Simulation summary

| compound | system | method | remark | intrinsic-atomic-orbital (IAO) charge of Si (ground state) [e] |
|---|---|---|---|---|
| nitrided SiO2 on 4H-SiC(11-20) | Si atom (bonded to 1 N at 1.75 Å and 3 C at 1.85 to 1.96 Å; 3.0 Å from the defect's centre; 2.2 Å into the 4H-SiC from the interface) at interstitial H (charge +1; 4.8 Å into the 4H-SiC from the interface) in a stack | HSE06 | one small model of the interface | 1.21 |
| Si(001) with an overlayer of Al2O3 | Si atom (bonded to 1 O at 1.66 Å and 2 Si at 2.33 to 2.34 Å; 0.0 Å from the defect's centre; 0.6 Å into the Si from the interface) at a Si dangling bond (backed by two Si and one O) (charge 0; spin moment 1 μB; 0.6 Å into the Si from the interface) in a stack | HSE06 | one small model of the interface | 0.54 |
| SiO2/Si0.5Ge0.5(001) strained to Si | Si atom (bonded to 1 H at 1.46 Å and 3 O at 1.63 to 1.65 Å; bonded to the added H; 2.0 Å into the amorphous SiO2 from the interface) at interstitial H (charge -1; 2.0 Å into the amorphous SiO2 from the interface) in a stack | HSE06 | one small model of the interface; the alloy is an ordered stand-in | 1.54 |
| SiO2/Si3N4 interface | Si atom (bonded to 3 O at 1.65 to 1.70 Å and 1 Si at 2.36 Å; 1.3 Å from the defect's centre; 1.5 Å into the amorphous SiO2 from the interface) at an O vacancy (charge -2; 0.4 Å into the amorphous SiO2 from the interface) in a stack | HSE06 | one small model of the interface; the carrier is trapped on other atoms nearby | 1.36 |